First-principles data

[r2SCAN + Boltzmann transport with a constant relaxation time] Al2CaSi2 (No. 164), r2SCAN lattice parameters and atomic positions (remark: this method missed its lab check on Hall coefficients for a constant mean free path; a component's sign depends on the scattering that is assumed; may not be converged; so anisotropic that a polycrystal's value can lie far from the mean): ordinary Hall coefficient R0 at 295 K in a weak field parallel to a (negative for electron-like carriers) = 2.66 ×10⁻¹⁰ m³/C, 295 K low-field ordinary Hall coefficient (B along c, electrons negative, holes positive) = -5.89 ×10⁻¹⁰ m³/C, ordinary ⟨RH⟩ (295 K, B → 0, orientation average) = -0.190 ×10⁻¹⁰ m³/C
[LAK + Boltzmann transport with a constant relaxation time] Chevrel-type Mo6CdSe8, r2SCAN lattice parameters and atomic positions (remark: the same calculation in r2SCAN missed its lab check on Hall coefficients for a constant mean free path): ordinary Hall coefficient R0 at 295 K in a weak field parallel to a (negative for electron-like carriers) = 11.1 ×10⁻¹⁰ m³/C, 295 K low-field ordinary Hall coefficient (B along c, electrons negative, holes positive) = 25.0 ×10⁻¹⁰ m³/C, ordinary ⟨RH⟩ (295 K, B → 0, orientation average) = 15.7 ×10⁻¹⁰ m³/C
[RPBE + Boltzmann transport with electron-phonon scattering] D022 Ni3Ta (remark: the same calculation in r2SCAN missed its lab check on Hall coefficients for a constant mean free path): ordinary Hall coefficient R0 at 295 K in a weak field parallel to a (negative for electron-like carriers) = 1.95 ×10⁻¹⁰ m³/C, 295 K low-field ordinary Hall coefficient (B along c, electrons negative, holes positive) = 1.42 ×10⁻¹⁰ m³/C, ordinary ⟨RH⟩ (295 K, B → 0, orientation average) = 1.77 ×10⁻¹⁰ m³/C, μ_Hall (295 K, e-ph scattering only, from direction-averaged quantities) = 17 cm²/Vs
[HSE06 + Boltzmann transport with a constant relaxation time] Pt2Ca5 (No. 15), relaxed using the r2SCAN functional, b the shortest axis and a the longest (remark: the same calculation in r2SCAN missed its lab check on Hall coefficients for a constant mean free path): ordinary ⟨RH⟩ (295 K, B → 0, orientation average) = -2.71 ×10⁻¹⁰ m³/C
[HSE06 + Boltzmann transport with a constant relaxation time] Ga4NiLu (No. 63), structure optimized with r2SCAN, axes chosen so that b > c > a (remark: the same calculation in r2SCAN missed its lab check on Hall coefficients for a constant mean free path; so anisotropic that a polycrystal's value can lie far from the mean): ordinary Hall coefficient R0 at 295 K in a weak field parallel to a (negative for electron-like carriers) = 1.65 ×10⁻¹⁰ m³/C, ordinary RH (B ∥ b, B → 0, 295 K) = 1.95 ×10⁻¹⁰ m³/C, 295 K low-field ordinary Hall coefficient (B along c, electrons negative, holes positive) = 0.691 ×10⁻¹⁰ m³/C, ordinary ⟨RH⟩ (295 K, B → 0, orientation average) = 1.43 ×10⁻¹⁰ m³/C
[LAK + Boltzmann transport with a constant mean free path] Ni7Hf3 (No. 2), structure optimized with r2SCAN, axes chosen so that c > b > a (remark: the same calculation in r2SCAN missed its lab check): ordinary ⟨RH⟩ (295 K, B → 0, orientation average) = 1.78 ×10⁻¹⁰ m³/C
[r2SCAN + SOC + Boltzmann transport with a constant relaxation time] Pd2Nb (No. 71), structure optimized with r2SCAN, axes chosen so that c > b > a (remark: the same calculation in r2SCAN missed its lab check on Hall coefficients for a constant mean free path; the mean Hall coefficient's sign depends on the scattering that is assumed; so anisotropic that a polycrystal's value can lie far from the mean): ordinary Hall coefficient R0 at 295 K in a weak field parallel to a (negative for electron-like carriers) = 0.060 ×10⁻¹⁰ m³/C, ordinary RH (B ∥ b, B → 0, 295 K) = -1.32 ×10⁻¹⁰ m³/C, 295 K low-field ordinary Hall coefficient (B along c, electrons negative, holes positive) = 0.456 ×10⁻¹⁰ m³/C, ordinary ⟨RH⟩ (295 K, B → 0, orientation average) = -0.268 ×10⁻¹⁰ m³/C
[HSE06 + Boltzmann transport with a constant mean free path] Co6MgGe6 (No. 191), r2SCAN lattice parameters and atomic positions (remark: the same calculation in r2SCAN missed its lab check; so anisotropic that a polycrystal's value can lie far from the mean): ordinary Hall coefficient R0 at 295 K in a weak field parallel to a (negative for electron-like carriers) = 6.33 ×10⁻¹⁰ m³/C, 295 K low-field ordinary Hall coefficient (B along c, electrons negative, holes positive) = -5.97 ×10⁻¹⁰ m³/C, ordinary ⟨RH⟩ (295 K, B → 0, orientation average) = 2.23 ×10⁻¹⁰ m³/C
[r2SCAN + SOC + Boltzmann transport with a constant mean free path] LuCoGa5 (P4/mmm), r2SCAN structure (remark: the same calculation in r2SCAN missed its lab check; the mean Hall coefficient's sign depends on the scattering that is assumed): ordinary Hall coefficient R0 at 295 K in a weak field parallel to a (negative for electron-like carriers) = 3.21 ×10⁻¹⁰ m³/C, 295 K low-field ordinary Hall coefficient (B along c, electrons negative, holes positive) = -2.59 ×10⁻¹⁰ m³/C, ordinary ⟨RH⟩ (295 K, B → 0, orientation average) = 1.28 ×10⁻¹⁰ m³/C
[r2SCAN + SOC + Boltzmann transport with a constant relaxation time] Os3Sn7 (Im-3m), r2SCAN structure (remark: the same calculation in r2SCAN missed its lab check on Hall coefficients for a constant mean free path): low-field ordinary Hall constant at 295 K (positive if hole-like) = 30.6 ×10⁻¹⁰ m³/C
[PBEsol + Boltzmann transport with a constant relaxation time] V3B4 (No. 71), structure optimized with r2SCAN, axes chosen so that c > b > a (remark: the same calculation in r2SCAN missed its lab check on Hall coefficients for a constant mean free path): ordinary Hall coefficient R0 at 295 K in a weak field parallel to a (negative for electron-like carriers) = -3.49 ×10⁻¹⁰ m³/C, ordinary RH (B ∥ b, B → 0, 295 K) = -1.05 ×10⁻¹⁰ m³/C, 295 K low-field ordinary Hall coefficient (B along c, electrons negative, holes positive) = -1.41 ×10⁻¹⁰ m³/C, ordinary ⟨RH⟩ (295 K, B → 0, orientation average) = -1.98 ×10⁻¹⁰ m³/C
[r2SCAN + SOC + Boltzmann transport with a constant mean free path] Th3P4-type La3Se4, r2SCAN lattice parameters and atomic positions (remark: the same calculation in r2SCAN missed its lab check; without dispersion, so weakly bound layers or chains may lie too far apart): low-field ordinary Hall constant at 295 K (positive if hole-like) = -9.85 ×10⁻¹⁰ m³/C
[HSE06 + Boltzmann transport with a constant relaxation time] antiperovskite SnY3C, r2SCAN lattice parameters and atomic positions (remark: the same calculation in r2SCAN missed its lab check on Hall coefficients for a constant mean free path): low-field ordinary Hall constant at 295 K (positive if hole-like) = -7.44 ×10⁻¹⁰ m³/C
[PBEsol + Boltzmann transport with a constant relaxation time] filled skutterudite Ru4SrSb12, r2SCAN lattice parameters and atomic positions (remark: the same calculation in r2SCAN missed its lab check on Hall coefficients for a constant mean free path; may not be converged): low-field ordinary Hall constant at 295 K (positive if hole-like) = 1.73 ×10⁻¹⁰ m³/C
[PBEsol + Boltzmann transport with a constant relaxation time] SnNi2Y2 (No. 71), structure optimized with r2SCAN, axes chosen so that c > b > a (remark: the same calculation in r2SCAN missed its lab check on Hall coefficients for a constant mean free path; a component's sign depends on the scattering that is assumed): ordinary Hall coefficient R0 at 295 K in a weak field parallel to a (negative for electron-like carriers) = -3.61 ×10⁻¹⁰ m³/C, ordinary RH (B ∥ b, B → 0, 295 K) = -3.31 ×10⁻¹⁰ m³/C, 295 K low-field ordinary Hall coefficient (B along c, electrons negative, holes positive) = -1.28 ×10⁻¹⁰ m³/C, ordinary ⟨RH⟩ (295 K, B → 0, orientation average) = -2.73 ×10⁻¹⁰ m³/C
[HSE06 + Boltzmann transport with a constant mean free path] CsCl-type LiHg (Pm-3m), r2SCAN structure (remark: the same calculation in r2SCAN missed its lab check): low-field ordinary Hall constant at 295 K (positive if hole-like) = -0.569 ×10⁻¹⁰ m³/C
[r2SCAN + Boltzmann transport with electron-phonon scattering] B1 ScAs (remark: this method missed its lab check on Hall coefficients for a constant mean free path; may not be converged): low-field ordinary Hall constant at 295 K (positive if hole-like) = 0.631 ×10⁻¹⁰ m³/C, μ_Hall (T = 295 K, e-ph scattering only) = 3.5 cm²/Vs
[r2SCAN + Boltzmann transport with a constant relaxation time] Au3SrGe (No. 129), r2SCAN lattice parameters and atomic positions (remark: this method missed its lab check on Hall coefficients for a constant mean free path): ordinary Hall coefficient R0 at 295 K in a weak field parallel to a (negative for electron-like carriers) = -1.85 ×10⁻¹⁰ m³/C, 295 K low-field ordinary Hall coefficient (B along c, electrons negative, holes positive) = -2.12 ×10⁻¹⁰ m³/C, ordinary ⟨RH⟩ (295 K, B → 0, orientation average) = -1.94 ×10⁻¹⁰ m³/C
[PBEsol + Boltzmann transport with a constant mean free path] YRhIn (P-62m), r2SCAN structure (remark: the same calculation in r2SCAN missed its lab check; so anisotropic that a polycrystal's value can lie far from the mean): ordinary Hall coefficient R0 at 295 K in a weak field parallel to a (negative for electron-like carriers) = -1.45 ×10⁻¹⁰ m³/C, 295 K low-field ordinary Hall coefficient (B along c, electrons negative, holes positive) = -3.07 ×10⁻¹⁰ m³/C, ordinary ⟨RH⟩ (295 K, B → 0, orientation average) = -1.99 ×10⁻¹⁰ m³/C
[PBEsol + Boltzmann transport with a constant mean free path] Ag2Y (No. 139), r2SCAN lattice parameters and atomic positions (remark: the same calculation in r2SCAN missed its lab check): ordinary Hall coefficient R0 at 295 K in a weak field parallel to a (negative for electron-like carriers) = -3.44 ×10⁻¹⁰ m³/C, 295 K low-field ordinary Hall coefficient (B along c, electrons negative, holes positive) = 3.06 ×10⁻¹⁰ m³/C, ordinary ⟨RH⟩ (295 K, B → 0, orientation average) = -1.27 ×10⁻¹⁰ m³/C
[r2SCAN + SOC + Boltzmann transport with a constant relaxation time] BiAuCa (No. 186), r2SCAN lattice parameters and atomic positions (remark: the same calculation in r2SCAN missed its lab check on Hall coefficients for a constant mean free path; without dispersion, so weakly bound layers or chains may lie too far apart; its Fermi surface is small, so slight doping could change this greatly; the mean Hall coefficient's sign depends on the scattering that is assumed; so anisotropic that a polycrystal's value can lie far from the mean): ordinary Hall coefficient R0 at 295 K in a weak field parallel to a (negative for electron-like carriers) = 14.7 ×10⁻¹⁰ m³/C, 295 K low-field ordinary Hall coefficient (B along c, electrons negative, holes positive) = -149 ×10⁻¹⁰ m³/C, ordinary ⟨RH⟩ (295 K, B → 0, orientation average) = -39.8 ×10⁻¹⁰ m³/C
[LAK + Boltzmann transport with a constant mean free path] GaNiZr (No. 189), r2SCAN lattice parameters and atomic positions (remark: the same calculation in r2SCAN missed its lab check; so anisotropic that a polycrystal's value can lie far from the mean; numerically unsure, as it hardly conducts in one direction): ordinary Hall coefficient R0 at 295 K in a weak field parallel to a (negative for electron-like carriers) = -0.202 ×10⁻¹⁰ m³/C, 295 K low-field ordinary Hall coefficient (B along c, electrons negative, holes positive) = 34.3 ×10⁻¹⁰ m³/C, ordinary ⟨RH⟩ (295 K, B → 0, orientation average) = 11.3 ×10⁻¹⁰ m³/C
[PBEsol + Boltzmann transport with electron-phonon scattering] B2 InY (remark: the same calculation in r2SCAN missed its lab check on Hall coefficients for a constant mean free path): low-field ordinary Hall constant at 295 K (positive if hole-like) = -10.2 ×10⁻¹⁰ m³/C, μ_Hall (T = 295 K, e-ph scattering only) = 37 cm²/Vs
[RPBE + Boltzmann transport with electron-phonon scattering] fluorite-type NbH2 (Fm-3m) (remark: the same calculation in r2SCAN missed its lab check on Hall coefficients for a constant mean free path): low-field ordinary Hall constant at 295 K (positive if hole-like) = -1.79 ×10⁻¹⁰ m³/C, μ_Hall (T = 295 K, e-ph scattering only) = 14 cm²/Vs
[r2SCAN + SOC + Boltzmann transport with a constant relaxation time] Cd3In (Pm-3m), r2SCAN structure (remark: the same calculation in r2SCAN missed its lab check on Hall coefficients for a constant mean free path; the lattice has imaginary phonons at 295 K in one or more functionals): low-field ordinary Hall constant at 295 K (positive if hole-like) = -0.728 ×10⁻¹⁰ m³/C
[r2SCAN + SOC + Boltzmann transport with a constant mean free path] Pt2Li (No. 227), r2SCAN lattice parameters and atomic positions (remark: the same calculation in r2SCAN missed its lab check): low-field ordinary Hall constant at 295 K (positive if hole-like) = 1.67 ×10⁻¹⁰ m³/C
[r2SCAN + SOC + Boltzmann transport with a constant relaxation time] PdBi (P63/mmc), r2SCAN structure (remark: the same calculation in r2SCAN missed its lab check on Hall coefficients for a constant mean free path): ordinary Hall coefficient R0 at 295 K in a weak field parallel to a (negative for electron-like carriers) = -1.37 ×10⁻¹⁰ m³/C, 295 K low-field ordinary Hall coefficient (B along c, electrons negative, holes positive) = -3.26 ×10⁻¹⁰ m³/C, ordinary ⟨RH⟩ (295 K, B → 0, orientation average) = -2.00 ×10⁻¹⁰ m³/C
[r2SCAN + Boltzmann transport with a constant relaxation time] ZrGa2-type TiAl2, structure optimized with r2SCAN, axes chosen so that b > c > a (remark: this method missed its lab check on Hall coefficients for a constant mean free path): ordinary Hall coefficient R0 at 295 K in a weak field parallel to a (negative for electron-like carriers) = -6.08 ×10⁻¹⁰ m³/C, ordinary RH (B ∥ b, B → 0, 295 K) = -2.46 ×10⁻¹⁰ m³/C, 295 K low-field ordinary Hall coefficient (B along c, electrons negative, holes positive) = 0.741 ×10⁻¹⁰ m³/C, ordinary ⟨RH⟩ (295 K, B → 0, orientation average) = -2.60 ×10⁻¹⁰ m³/C
[r2SCAN + Boltzmann transport with a constant relaxation time] Sn2Ni4Sr (No. 140), r2SCAN lattice parameters and atomic positions (remark: this method missed its lab check on Hall coefficients for a constant mean free path): ordinary Hall coefficient R0 at 295 K in a weak field parallel to a (negative for electron-like carriers) = -1.20 ×10⁻¹⁰ m³/C, 295 K low-field ordinary Hall coefficient (B along c, electrons negative, holes positive) = -2.35 ×10⁻¹⁰ m³/C, ordinary ⟨RH⟩ (295 K, B → 0, orientation average) = -1.58 ×10⁻¹⁰ m³/C
[PBEsol + Boltzmann transport with a constant mean free path] Rh7Mg4P6 (No. 229), r2SCAN lattice parameters and atomic positions (remark: the same calculation in r2SCAN missed its lab check): low-field ordinary Hall constant at 295 K (positive if hole-like) = 7.37 ×10⁻¹⁰ m³/C
[PBEsol + Boltzmann transport with a constant mean free path] V2La3N6 (No. 139), r2SCAN lattice parameters and atomic positions (remark: the same calculation in r2SCAN missed its lab check; so anisotropic that a polycrystal's value can lie far from the mean): ordinary Hall coefficient R0 at 295 K in a weak field parallel to a (negative for electron-like carriers) = -18.1 ×10⁻¹⁰ m³/C, 295 K low-field ordinary Hall coefficient (B along c, electrons negative, holes positive) = -4.67 ×10⁻¹⁰ m³/C, ordinary ⟨RH⟩ (295 K, B → 0, orientation average) = -13.6 ×10⁻¹⁰ m³/C
[r2SCAN + SOC + Boltzmann transport with a constant relaxation time] LuMo6Se8 (R-3), r2SCAN structure (remark: the same calculation in r2SCAN missed its lab check on Hall coefficients for a constant mean free path; the mean Hall coefficient's sign depends on the scattering that is assumed; so anisotropic that a polycrystal's value can lie far from the mean): ordinary Hall coefficient R0 at 295 K in a weak field parallel to a (negative for electron-like carriers) = 13.4 ×10⁻¹⁰ m³/C, 295 K low-field ordinary Hall coefficient (B along c, electrons negative, holes positive) = -17.8 ×10⁻¹⁰ m³/C, ordinary ⟨RH⟩ (295 K, B → 0, orientation average) = 2.99 ×10⁻¹⁰ m³/C